DFT results

At the PBE level, AlB3P4 (P-43m, no. 215) (+1.5% axial strain along [111] at fixed cross-section) shows a strain energy per atom of 2.758 meV atom⁻¹ and a σ (uniaxial, tension positive) of 4.164 GPa. According to PET-OMat-S (machine-learned potential), SSeZn2 (P3m1, no. 156) (+3% axial strain along [11-20] at fixed cross-section) has a strain energy per atom of 6.182 meV atom⁻¹ and a σ (uniaxial, tension positive) of 2.916 GPa. According to PBE, w-BN (P63mc) (+3% biaxial strain in the (0001) plane) has a strain energy per atom of 32.25 meV atom⁻¹ and a ⟨σ∥⟩ (tension positive) of 27.38 GPa. At the PET-OMAD-S+D3(BJ) (machine-learned potential) level, Ge3N8Si3 (Pm, no. 6) (uniaxial strain ∥ [100]: -1.5%) shows a strain energy per atom of 1.842 meV atom⁻¹ and a σ (uniaxial, tension positive) of -3.426 GPa. According to PET-MAD-S 1.6 (machine-learned potential), InN (F-43m, no. 216) (ε_biax = +2% in the (111) plane) has a strain energy per atom of 10.72 meV atom⁻¹ and a ⟨σ∥⟩ (tension positive) of 5.297 GPa. At the PBEsol level, spinel Co2O4Si (+2.4% biaxial (110) strain at constant perpendicular cell length) (remark: doubtful) shows a strain energy per atom of 15.84 meV atom⁻¹. According to LDA, BKLi2N2 (I4/mmm, no. 139) (ε_biax = +1.5% in the (110) plane) has a strain energy per atom of 2.184 meV atom⁻¹ and a ⟨σ∥⟩ (tension positive) of 2.317 GPa. According to PET-MAD-S 1.6 (machine-learned potential), GeO8Zr3 (Immm, no. 71) (uniaxial strain ∥ [010]: +1%) has a strain energy per atom of 1.422 meV atom⁻¹ and a σ (uniaxial, tension positive) of 3.835 GPa. At the MEAM (force field) level, MnFe2Ni3 (Pmmm) (-1.2% biaxial strain in the (100) plane) shows a strain energy per atom of 3.390 meV atom⁻¹ and a ⟨σ∥⟩ (tension positive) of -3.974 GPa. At the PET-OMAD-S (machine-learned potential) level, a 2D form of Hf4Se10Zr (+2.4% equibiaxial in-plane strain) shows a strain energy per atom of 9.683 meV atom⁻¹ and a mean in-plane stress (σxx + σyy)/2 (negative in compression) of 1.566 N/m. According to PBE, AgK5S3 (P-62m, no. 189) (ε_biax = +0.5% in the (0001) plane) has a strain energy per atom of -0.021 meV atom⁻¹ and a ⟨σ∥⟩ (tension positive) of 0.273 GPa. At the PET-OMAD-S (machine-learned potential) level, beta-Cr2N (ε_biax = +1.5% in the (0001) plane) shows a strain energy per atom of 3.739 meV atom⁻¹ and a ⟨σ∥⟩ (tension positive) of 4.117 GPa. According to CHGNet 0.3.0 (machine-learned potential), FeNiPt2 (Cmmm, no. 65) (+2% biaxial (001) strain at constant perpendicular cell length) has a strain energy per atom of 7.747 meV atom⁻¹ and a ⟨σ∥⟩ (tension positive) of 4.638 GPa. According to SevenNet-l3i5 (machine-learned potential), Fe3Mn3Sn2 (P-6m2, no. 187) (ε_biax = +1% in the (0001) plane) has a strain energy per atom of 2.184 meV atom⁻¹ and a ⟨σ∥⟩ (tension positive) of 2.458 GPa. According to SevenNet-0 (machine-learned potential), CO3Tl2 (C2/m, no. 12) (ε_biax = +1.5% in the (010) plane) (remark: doubtful: it relaxed to a cell whose proportions differ from the given one's by over 8%) has a strain energy per atom of 0.697 meV atom⁻¹ and a ⟨σ∥⟩ (tension positive) of 0.395 GPa. At the PBE level, CoP3 (Im-3, no. 204) (ε_biax = +1.5% in the (111) plane) shows a strain energy per atom of 6.082 meV atom⁻¹ and a ⟨σ∥⟩ (tension positive) of 4.569 GPa.